According to MS-B86bl, Al3AuNi4 (space group P4/mmm, No. 123) has a calculated band gap of 0.00 eV. According to DFT (PBEsol), ordered Mg0.4Cd0.6S (space group I-4m2, No. 119) (on the lattice of Mg2Cd3Se5) has a calculated band gap of 1.39 eV. At the hybrid DFT (HSE06) level, LuO3Y (space group Pnma, No. 62) (+3% biaxial strain in the (100) plane, other dimensions held) shows a calculated band gap of 5.64 eV. At the hybrid DFT (HSE06) level, Co9HfZr2 (space group R-3m, No. 166) (+2% biaxial strain in the (0001) plane) shows a calculated band gap of 0.00 eV.